According to PBEsol, WAlN$_2$ (space group P3m1) has a bulk modulus of 253 GPa.